First-principles data

When a C atom (in C4H13N2Zr; bonded to 3 H and N; C-N 1.44 Å) of the adsorbed product of the step O-Zr(NMe2)3* → O-ZrH(NMe2)2* + MeN=CH2 (earlier: Zr(NMe2)4 binds at O-H and loses NMe2 as HNMe2) on α-cristobalite SiO2(101) with 4.9 single silanols per nm² (coverage 0.61 per nm²) is calculated with HSE06 ΔSCF on r²SCAN+rVV10 geometries (remark: its lab check passed, but had no case like this; the product may have lower forms), the C 1s binding energy (referenced to the vacuum level of the adsorbate-free surface, calibrated to one measured line) is 291.46 eV.